DFT results

Q: What does BLYP give for NbNiAl$_{2}$ (space group P4/mmm) (remark: doubtful: it includes the strain energy of another functional's geometry)?
A: The E$_{f}$ is -0.48 eV/atom.

Q: What does r²SCAN give for the CoPdSi (100) surface (space group P4/nmm) (7.0 Å film)?
A: The specific surface energy is 2.11 J m-2.

Q: What does PBEsol give for CoNiAuAgSn4 (space group Cm)?
A: The average DOS within approximately ±0.4 eV of the Fermi level is 0.548 states/eV per atom, the arithmetic mean of the Voigt and Reuss shear moduli is 40.96 GPa, the polycrystalline Young's modulus (Hill) is 109.2 GPa, the max. Γ phonon freq. (computed cell) is 234.6 cm-1, the mixing enthalpy with respect to C2/m Ni$_{2}$AuAgSn$_{4}$ and C2/m Co$_{2}$AuAgSn$_{4}$ is 1.545 meV atom⁻¹ and the Poisson's ratio (Hill) is 0.333.

Q: What does PBEsol give for the BaIr (11$\bar{2}$0) surface (space group P6$_{3}$/mmc) (10.5 Å film)?
A: The WF is 2.46 eV.

Task: estimate the r²SCAN result for the (101) surface of VRuAg2 (space group P4/nmm) (8.6 Å film).
Answer: WF 4.31 eV

Q: What does PBEsol give for the L12 NbRh$_{3}$ (111) surface (11.1 Å film)?
A: The average DOS within approximately ±0.2 eV of the Fermi level is 0.873 states/eV per atom.

Q: What does LDA give for Ba$_{2}$HfSe$_{4}$ (space group P2$_{1}$/m)?
A: The E$_{f}$ is -1.70 eV/atom.

Q: What does HSE12 give for the (110) surface of chalcopyrite ZnSnN2 (space group I-42d) (8.4 Å film)?
A: The electron affinity is 4.46 eV.

Q: What does PBEsol give for the point defect $\mathrm{P_{In}}$ in zinc blende indium arsenide (1 in 16)?
A: The ΔE$_{sub}$ is 2.05 eV.

Task: estimate the PBEsol result for Co$_{2}$Al$_{3}$ (space group R$\bar{3}$m).
Answer: net magnetization 0.21 μB/atom

Q: What does PET-OMat-S (machine-learned potential) give for MnFe5Co2Ni2 (space group P4mm)?
A: The arithmetic mean of the Voigt and Reuss shear moduli is 68.32 GPa, the polycrystalline Young's modulus (Hill) is 172.0 GPa, the C$_{11}$ is 272.3 GPa, the C$_{12}$ is 11.61 GPa, the C$_{13}$ is 86.45 GPa and the C$_{33}$ is 161.3 GPa.

Task: estimate the PBEsol result for Zr4AuIn3 (space group P4/mmm).
Answer: C$_{33}$ 162.0 GPa, C$_{44}$ 86.48 GPa, Poisson's ratio (Hill) 0.292, polycrystalline P-wave velocity 4.489 km/s, transverse wave speed c$_{T}$ in a polycrystalline solid 2.433 km/s and θ$_{D}$ from elastic constants 294.7 K